PBE run on CrAs [Pnma], -2.4% biaxial strain in the (100) plane, other dimensions held finished: average nearest-neighbor distance = 2.438 Å, minimum first-shell distance around As = 2.438 Å, longest As bond length in the first coordination shell = 2.539 Å
r2SCAN run on Ga2TeSe, free-standing 2D crystal, +4.5% uniaxial strain along a shortest lattice vector, other dimensions held (remark: doubtful) finished: valence band maximum below the vacuum level = 5.9 eV
PBE run on Pt7NiGe4Si4 [Pm], +1% biaxial strain in the (001) plane finished: volume = 16 Å³ per atom
PBEsol+D3 run on BiTeI, free-standing 2D crystal, +1.5% biaxial strain in its plane (remark: doubtful) finished: electron affinity χ = 4.2 eV
r2SCAN run on SrAl2TiO6 [I-42m] finished: ΔE_f = -3.1 eV atom⁻¹
SevenNet-0 (machine-learned potential) run on Mg5CuO6 [Cm] (remark: without LO-TO splitting) finished: maximum zone-center phonon frequency (no LO-TO splitting) = 546 cm-1
PBE+D3 run on SnGe2 [C2/m], +2% biaxial strain in the (001) plane finished: DOS near E_F (about ±0.2 eV) = 0.073 states/eV per atom, strain-induced change in total energy = 6.454 meV per atom, average in-plane normal stress (+ tensile, − compressive) = 1.769 GPa
PBEsol run on Ti2GeO6 [C222] (remark: doubtful) finished: harmonic average of the effective mass of holes over crystal directions = 2.279 m_e
HSE06@PBE run on Ga2AlAs3 [Cm], Cm order with 50% unlike pairs finished: calculated VBM–CBM gap = 1.6 eV
PET-OMAD-S (machine-learned potential) run on Sc3B2N5 [C2/m] finished: ΔE_f = -0.9 eV atom⁻¹
WC run on Y4MgZnSe8 [F-43m] finished: calculated minimum direct energy gap = 0.614 eV
PBE+D3(BJ) run on SnNbS2Se2 [P3m1], at 4 GPa finished: volume = 20 Å³ per atom